formula & space group & case & functional & remark & result & measured \\
\hline
Ca3STe2 & P-3m1 & neutral Li interstitial, 24-atom cell & HSE06 hybrid DFT & - & calculated largest gap near E$_F$ 2.017 eV; calculated HOMO-LUMO energy gap ΔE$_{HL}$ 0.000 eV & - \\
AgZnGaS$_3$ & Cm, no. 8 & sulfur-site phosphorus (next to 1 Ag, 1 Ga and 2 Zn), on 1 of 18 sublattice sites & HSE06 hybrid DFT & doubtful: the k-mesh, or the interpolation on it, may be too coarse & calculated largest gap near E$_F$ 1.786 eV & - \\
akimotoite (MgSiO3) & R-3 & As substituting for Mg, 1 in 8 & rev-vdW-DF2 & - & calculated largest gap near E$_F$ 3.555 eV; calculated HOMO-LUMO energy gap ΔE$_{HL}$ 0.000 eV & undoped MgSiO3 (enstatite, Pbca): band gap = 8.8 eV (300 K, normal-incidence specular reflectance) \\
K2P2O5F2 & C2/c & - & GAM & - & calculated largest gap near E$_F$ 5.029 eV; calculated HOMO-LUMO energy gap ΔE$_{HL}$ 5.029 eV & - \\